Calculated properties

At the RPBE+D3 level, monoclinic ordered Ge0.5Si0.5O2 in P21 (+1.6% uniaxial strain along [001], other dimensions held) shows a theoretical VBM–CBM gap of 4.32 eV.